Ba3O (Cmme) by MACE-MPA-0 (machine-learned potential) → VRH shear modulus G 6.05 GPa, Hill-averaged Young's modulus 14.69 GPa, Hill-averaged Poisson ratio 0.213, isotropic aggregate VP 2.295 km/s, transverse wave speed cT in a polycrystalline solid 1.386 km/s, Debye temperature from elastic wave velocities 119.0 K
As5Ga2In3 (C2), (100) biaxial strain, ε = -1.2% by r2SCANh → calculated direct band gap 0.868 eV